Compound & Space group & Method & G_H [GPa] & VRH Young's modulus [GPa] & Second-order elastic constant C11 [GPa] & Second-order elastic constant C12 [GPa] & Second-order elastic constant C13 [GPa] & Second-order elastic constant C33 [GPa] \\
\hline
tetragonal C5Si4Sn & I-4, No. 82 & SevenNet-l3i5 (machine-learned potential) & 123.0 & 303.6 & 321.5 & 104.6 & 143.0 & 287.4 \\